Computed values

* hydroxylated α-Al2O3(0001), with 15.3 bridging OH per nm², intact adsorbed TiCl4, coverage 0.73 per nm²: r2SCAN on r2SCAN+rVV10 geometries E_vac(with adsorbate) − E_vac(without adsorbate) 1.98 eV
* amorphous SiO₂ surface with Si-CH₃ species at an areal density of 4.1 nm⁻², intact adsorbed HfI4, coverage 0.69 per nm²: r2SCAN on r2SCAN+rVV10 geometries (remark: one small patch, and a learned potential made the glass; at best metastable, as a reacted form is lower) E_vac(with adsorbate) − E_vac(without adsorbate) 1.13 eV
* amorphous HfO₂ surface at a coverage of 6.7 OH per nm², intact adsorbed EtSH, coverage 0.84 per nm²: r2SCAN on r2SCAN+rVV10 geometries (remark: one small patch, and a learned potential made the glass) E_vac(with adsorbate) − E_vac(without adsorbate) -0.10 eV
* Si(100)-(2×1) with every dimer capped by one NH₂ and one H, the NH₂ groups aligned on one side of the row, adsorbed product of the step N-H* + Hf(NEtMe)4 → N-Hf(NEtMe)3* + HNEtMe, coverage 0.85 per nm²: r2SCAN on r2SCAN+rVV10 geometries (remark: the product may have lower forms) E_vac(with adsorbate) − E_vac(without adsorbate) 0.12 eV
* Si₃N₄(0001) (β phase, NH₂: 6.0 nm⁻², NH: 6.0 nm⁻²), intact adsorbed GeCl4, coverage 0.67 per nm²: r2SCAN on r2SCAN+rVV10 geometries (remark: a bond of the surface opens) E_vac(with adsorbate) − E_vac(without adsorbate) 1.85 eV
* NH₂-terminated AlN(0001) with NH₃ replacing NH₂ on one in four of the top Al atoms, intact adsorbed BCl3, coverage 1.00 per nm²: r2SCAN on r2SCAN+rVV10 geometries (remark: the slab has an unscreened polarization field) E_vac(with adsorbate) − E_vac(without adsorbate) 1.77 eV
* hydroxylated monoclinic ZrO2(-111), with 4.5 bridging OH per nm², intact adsorbed SiMe3Cl, coverage 0.75 per nm²: r2SCAN on r2SCAN+rVV10 geometries (remark: at best metastable, as a reacted form is lower) E_vac(with adsorbate) − E_vac(without adsorbate) -0.55 eV
* pristine surface of amorphous InGaZnO₄, intact adsorbed Mo(CO)6, coverage 0.86 per nm²: r2SCAN on r2SCAN+rVV10 geometries (remark: one small patch, and a learned potential made the glass) E_vac(with adsorbate) − E_vac(without adsorbate) -0.57 eV
* bare β-Ga2O3(010), reacted acetylacetone (enol) (split into C5H7O2 (on Ga) and H (on O)), coverage 0.73 per nm²: r2SCAN on r2SCAN+rVV10 geometries (remark: the surface is metastable, as it has a lower form; other products may be lower) E_vac(with adsorbate) − E_vac(without adsorbate) -1.35 eV
* hydroxyl-covered anatase TiO₂(001) with a terminal OH density of 4.7 × 10¹⁴ cm⁻², reacted SiMe2(NMe2)2 (turned into C6H19N2Si (with H from the slab, with no bond to the surface)), coverage 0.78 per nm²: r2SCAN on r2SCAN+rVV10 geometries (remark: the real surface's full reconstruction is left out; other products may be lower) E_vac(with adsorbate) − E_vac(without adsorbate) -1.62 eV
* Si₀.₅Ge₀.₅(100)-(2×1):H with one H per dimer atom, reacted GeCl4 (split into Cl3Ge (on Ge) and Cl (on Si)), coverage 0.82 per nm²: r2SCAN on r2SCAN+rVV10 geometries (remark: one random arrangement of the alloy; other products may be lower) E_vac(with adsorbate) − E_vac(without adsorbate) 0.81 eV
* hydroxylated wz-ZnO(0001) (5.6 μ-OH nm⁻²), reacted acetic acid (split into C2H3O2 (on Zn) and H (on O)), coverage 0.92 per nm²: r2SCAN on r2SCAN+rVV10 geometries (remark: the slab has an unscreened polarization field; other products may be lower) E_vac(with adsorbate) − E_vac(without adsorbate) 0.62 eV
* unpassivated germanium (100) in the p(2×2) tilted-dimer structure, reacted O3 (split into O (on Ge) and O2 (on Ge)), coverage 0.78 per nm²: r2SCAN on r2SCAN+rVV10 geometries (remark: other products may be lower) E_vac(with adsorbate) − E_vac(without adsorbate) 0.33 eV